Simulation summary

the gas-phase protolysis Ni(CH2CHCH2)2 + CH3CH2OH → Ni(CH2CHCH2)(CH3CH2O) + CH3CHCH2 by ωB97X-D3(BJ) -> S(TS) − S(separated reactants) at 298 K and 1 bar on the singlet spin surface -166.3 J/(mol K), vibrational zero-point component of Δ‡H on the singlet PES referenced to the separated reactants -7.6 kJ/mol
ligand-exchange pathway from MoO2I2 + Al(C2H5)3 to MoO2(C2H5)I + Al(C2H5)2I in the gas phase by ωB97X-D3(BJ) -> S(TS) − S(separated reactants) at 298 K and 1 bar on the singlet spin surface -209.2 J/(mol K), vibrational zero-point component of Δ‡H on the singlet PES referenced to the separated reactants 6.0 kJ/mol
gas-phase reaction MoH2Cp2 + cyclo[NHSiH2NHSiH2] → MoH(cyclo[NSiH2NHSiH2])Cp2 + H2, second reactant: a molecular model of a silazane ring of two Si; surface modeled: silicon nitride by ωB97X-D3(BJ) (remark: a structure keeps a stray imaginary mode) -> S(TS) − S(separated reactants) at 298 K and 1 bar on the singlet spin surface -167.6 J/(mol K), vibrational zero-point component of Δ‡H on the singlet PES referenced to the separated reactants -7.1 kJ/mol
gas-phase reaction ZnMe(OEt) → ZnMe(OH) + C2H4 by PBE0-D3(BJ) (remark: not checked against measurements) -> entropy change from reactants to transition state at 298 K and 1 bar, one step 6 J/(mol K)
the gas-phase ligand exchange SiH3N(CH3)2 + SiF4 → SiH2FN(CH3)2 + SiHF3 by ωB97X-D3(BJ) -> S(TS) − S(separated reactants) at 298 K and 1 bar on the singlet spin surface -163.6 J/(mol K), vibrational zero-point component of Δ‡H on the singlet PES referenced to the separated reactants 7.5 kJ/mol
ligand-exchange pathway from SiHCl3 + Ga(CH3)3 to SiCl3CH3 + GaH(CH3)2 in the gas phase by ωB97X-D3(BJ) -> S(TS) − S(separated reactants) at 298 K and 1 bar on the singlet spin surface -186.1 J/(mol K), vibrational zero-point component of Δ‡H on the singlet PES referenced to the separated reactants 8.5 kJ/mol
oxidative addition reaction RhCl(CO) + H2S → RhH(SH)Cl(CO) in the gas phase by ωB97X-D3(BJ) -> standard entropy of activation at 298 K (p° = 1 bar) on the triplet surface with respect to infinitely separated reactants -118.8 J/(mol K), change in zero-point energy on going from the free reactants to the triplet transition state -2.5 kJ/mol
gas-phase protolysis Rh(EtCp)(cod) + HCl → Rh(cod)Cl + EtCpH, EtCpH: 1-ethylcyclopentadiene, cod: 1,5-cyclooctadiene by ωB97X-D3(BJ) -> S(TS) − S(separated reactants) at 298 K and 1 bar on the singlet spin surface -147.3 J/(mol K), vibrational zero-point component of Δ‡H on the singlet PES referenced to the separated reactants 2.9 kJ/mol